Computed values

* LaZn4Ga3 [P4/mmm]: r2SCAN+rVV10 elongation ratio of the Wulff shape 1, equilibrium crystal shape (ECS) flatness 1.06, percentage of total facet area from the dominant form in the equilibrium morphology 41 %, area-weighted mean surface energy from the Wulff construction 1.27 J/m2, formation energy of a 5 nm nanoparticle -0.191 eV/atom, ECS sphericity 0.96
* Ni3Li2Si3O10 [C2/c, #15]: r2SCAN+U bulk modulus K 110 GPa
* Rh3SnB [I4/mcm], (110) surface: r²SCAN γ_surf 1.69 J/m2
* Ho4SiTe3 [Cmmm, #65], (201) face: r²SCAN adsorption energy of the undissociated NH3 molecule with the r²SCAN meta-GGA -1.08 eV
* Mn5SiB2 [I4/mcm, #140]: r²SCAN volume 10.1 Å³ per atom
* Mg7CdZn16As16 [C2/m]: B3LYP volume 20.3 Å³ per atom
* Mg2MnF6 [P-31m]: r2SCAN+rVV10 E_f -3.52 eV/atom
* Ga2Ti6N [P-3m1, #164]: r²SCAN net magnetization 0.00 μB per atom
* La3Sb2S [P-3m1, #164]: r2SCAN+rVV10 volume 31.4 Å³ per atom
* CoBi12O20 [I23, #197]: r²SCAN ρ_calc 9.07 g/cm3, E_hull (compound itself excluded from the hull) 1 meV per atom, E_coh 3.97 eV/atom
* Al4Li3KSe6 [C2/m, #12]: the study of doping limits (r2SCAN+rVV10, against HSE06's band edges) depth of the n-type pinning level below the bottom of the conduction band 0.80 eV, p-type pinning energy relative to the VBM 0.44 eV
* VTiLi2O5 [P4/nmm, #129]: r2SCAN+U computed energy gap 2.22 eV